First-principles data

| formula | system | theory | remark | result |
|---|---|---|---|---|
| AlMe2Cl adsorbed on TiN(111), with a full layer of O in the places of the next N, and H on one O in three | molecular adsorbate, areal density 1.08 nm⁻² | vdW-DF2 | not checked against measurements; an idealized termination; counts from the monomer, though the vapour can be largely dimers | energy of adsorption, negative when adsorption is favorable -1.49 eV |
| N$_{2}$H$_{4}$ adsorbed on the α-quartz SiO$_{2}$ (0001) surface (9.7 geminal silanols nm⁻²) | molecular adsorbate, areal density 0.70 nm⁻² | rev-vdW-DF2//r²SCAN+rVV10 | the same calculation in r2SCAN+rVV10 missed its lab check | energy of adsorption, negative when adsorption is favorable -0.68 eV |
| OH on H-terminated Si(111), all top-layer Si dangling bonds capped by H | molecular adsorbate, areal density 0.87 nm⁻² | r²SCAN+rVV10 | not checked against measurements; a bond of the surface opens | energy of adsorption, negative when adsorption is favorable -2.11 eV |
| XeF2 adsorbed on amorphous Al2O3 with 7.2 OH per nm² | coverage 0.90 per nm², intact | RPBE-D3//r²SCAN+rVV10 | not checked against measurements; one small patch, and a learned potential made the glass; the surface is metastable, as it has a lower form; at best metastable, as a reacted form is lower in r2SCAN+rVV10 | energy of adsorption, negative when adsorption is favorable -0.68 eV |
| adsorbed MoOI$_{3}$ on Si-terminated tetragonal MoSi$_{2}$(112) | - | rev-vdW-DF2 | this method missed its lab check; some starts fell apart, so it may be short-lived | E$_{ad}$ (negative = bound) -4.04 eV; formation energy taking Mo(s), HI(g), H$_{2}$O(g) and H$_{2}$(g) as the reference states -4.78 eV |
| SiMe3(NHSiMe3) adsorbed on hydroxylated monoclinic HfO2(-111), with 2.3 terminal OH and 2.3 bridging OH per nm² | coverage 0.76 per nm², intact | RPBE-D3//r²SCAN+rVV10 | not checked against measurements | energy of adsorption, negative when adsorption is favorable -1.08 eV |
| 1,3-dimethylimidazol-2-ylidene adsorbed on amorphous Si3N4 with 4.3 NH2 and 4.3 NH per nm² | molecular adsorbate, areal density 0.86 nm⁻² | rev-vdW-DF2//r²SCAN+rVV10 | not checked against measurements; one small patch, and a learned potential made the glass; the surface is metastable, as it has a lower form | energy of adsorption, negative when adsorption is favorable -0.84 eV |
| monatomic chlorine adsorbed on the (110) facet of NiAl terminated by both Al and Ni after uptake of 8.5 oxygen adatoms per square nanometer | surface cell area 0.94 nm² | optB88-vdW//rev-vdW-DF2 | the same calculation in rev-vdW-DF2 missed its lab check on clean surfaces; the surface itself rearranges; the layer rearranges into a higher form than its reference, and a lower one may exist | E$_{ad}$ (negative = bound) -3.16 eV; adsorption energy relative to that on the clean surface (positive = destabilized) 0.12 eV |
| SF$_{6}$ on an a-InGaZnO$_{4}$ surface with an OH density of 6.9 nm⁻² | molecular adsorbate, areal density 0.86 nm⁻² | RPBE-D3//r²SCAN+rVV10 | not checked against measurements; one small patch, and a learned potential made the glass; the surface is metastable, as it has a lower form | energy of adsorption, negative when adsorption is favorable -0.28 eV |
| Si$_{2}$H$_{6}$ adsorbed at the bare ($\bar{1}$11) face of monoclinic ZrO$_{2}$ | molecular adsorbate, areal density 0.75 nm⁻² | ωB97M-V//r²SCAN+rVV10 | not checked against measurements; at best metastable, as a reacted form is lower in r2SCAN+rVV10 | energy of adsorption, negative when adsorption is favorable -1.05 eV |
| HfCp(NMe2)3 adsorbed on Ge(100)-(2×1), with one Cl on each dimer atom | molecular adsorbate, areal density 0.78 nm⁻² | RPBE-D3//r²SCAN+rVV10 | not checked against measurements; the gap nearly closes, so it's sensitive to the cell and method; at best metastable, as a reacted form is lower in r2SCAN+rVV10 | energy of adsorption, negative when adsorption is favorable -0.61 eV |
| NH$_{3}$ on unpassivated GaAs(110) | molecular adsorbate, areal density 0.74 nm⁻² | r²SCAN+rVV10 | this method missed its lab check | energy of adsorption, negative when adsorption is favorable -1.35 eV |